With B3LYP, we obtain for the neutral V_Bi defect in orthorhombic Li-Sr-Bi compound LiSrBi (space group Pnma, orthorhombic) (cell size N_atoms = 24) (remark: doubtful: the moment doesn't fit the electron count, so bands are partly filled on this k-mesh) a computed maximum gap around the Fermi energy of 0.651 eV, a computed E_LUMO − E_HOMO of 0.000 eV, a M_tot per cell of 0.750 μB and a maximum local spin moment of 0.049 μB.